AM05 predicts that NaLiHgTe2 [I-4m2, tetragonal] has an electron effective mass of 0.07 m_0.
r²SCAN+D3(BJ) predicts that Hf4SnS5Se5 [P3m1] has an electron effective mass of 0.52 m_0.
PBEsol gives NaCuC2 [P4/mmm, tetragonal] an electron effective mass of 0.34 m_0.
r2SCAN gives Pb2Hg2SeTe3 [Cm, monoclinic] (remark: doubtful: the gap is so narrow that the bands may be inverted) an electron effective mass of 0.14 m_0.
HSE06 predicts that NaIBr [Cm] (remark: doubtful) has an electron effective mass of 0.33 m_0.
AK13 predicts that ZrMo2O8 [P-3m1] (+2% uniaxial strain along [1-100]) has an electron effective mass of 0.97 m_0.
PBEsol predicts that SnPtO4 [I41md] has an electron effective mass of 0.43 m_0.
HSE06 predicts that MnS (manganous sulfide) [I-4m2, tetragonal] has an electron effective mass of 0.93 m_0.
HSE06 gives Tl4SiGeS10 [P1, triclinic] (constrained to the In4SiGeS10 lattice) an electron effective mass of 0.28 m_0.
PBEsol gives CsI3 (caesium triiodide) [R-3m, rhombohedral] an electron effective mass of 1.06 m_0.
LDA gives BeAg2SnS4 [I-42m] (remark: doubtful: the gap is so narrow that the bands may be inverted) an electron effective mass of 0.09 m_0.
WC predicts that Cs2Sb2TeSe3 [P1, triclinic] has an electron effective mass of 0.64 m_0.
r²SCAN+D3(BJ)-ATM+SOC gives C6Br6 [P2_1/c, monoclinic] (under biaxial strain of -1.5% in the (100) plane) an electron effective mass of 0.66 m_0.
mBJ gives ferrocene (C10H10Fe) [P2_1/c, monoclinic] (1 GPa) (remark: doubtful) an electron effective mass of 5.80 m_0.
r2SCAN predicts that InGa3Al2N6 [C222] has an electron effective mass of 0.21 m_0.
HLE17 gives Ga2Al3AsSb4 [Cm, monoclinic] (+2% axial strain in the [010] direction) an electron effective mass of 0.06 m_0.
PBEsol gives Cs3RbCl4 [Im-3m] an electron effective mass of 0.38 m_0.
HSE06 predicts that Cu6TaVTe8 [P-4m2, tetragonal] (+3% (110) biaxial strain, out-of-plane dimension fixed) has an electron effective mass of 1.61 m_0.
SG4 predicts that Li10Zn4O9 [P4_2/nmc, tetragonal] (+1.5% (001) biaxial strain, out-of-plane dimension fixed) has an electron effective mass of 0.48 m_0.
r2SCAN gives Rb2KAg3Sb2 [R-3m, rhombohedral] (under biaxial strain of -2% in the (10-10) plane) (remark: doubtful) an electron effective mass of 0.36 m_0.
PBEsol predicts that Rb2MoOCl5 [I4mm, tetragonal] (under biaxial strain of +2% in the (110) plane) (remark: doubtful) has an electron effective mass of 1.69 m_0.
r2SCAN gives Mg2Zn3S2Te3 [R3m, rhombohedral] an electron effective mass of 0.23 m_0.
vdW-DF2 gives ZrNAt [Pmmn, orthorhombic] an electron effective mass of 0.47 m_0.
r2SCAN gives LiHg2TlTe4 [I-42m, tetragonal] an electron effective mass of 0.06 m_0.